Crystal, Symmetry, Theory, Result
EuInCl3, Cmcm, r²SCAN+rVV10, effective density of states in the valence band at 300 K 2.6e+21 per cm³; valence-band separation E_v1 − E_v2 within the VBM spin channel 0.00 eV; splitting between the highest spin-up and highest spin-down valence states 2.85 eV
Pb2HIO6, P1, HSE06, calculated electronic band gap 4.08 eV